DFT results

Crystal; Symmetry; Case; Functional; Remark; Average nearest-neighbor distance [Å]; Slab thickness between the outermost nuclei [Å]; Shortest interatomic distance [Å]
(010) monoclinic Y6CSe3S2 surface; C2/m; 5.8 Å thin film; r²SCAN; -; 2.632; 4.247; 2.449
tetragonal Cs4RuO4 (cesium ruthenium oxide); I4/m; (001) facet, 11.8 Å thin film; HSE06; not the ground state; 2.256; 9.257; 1.883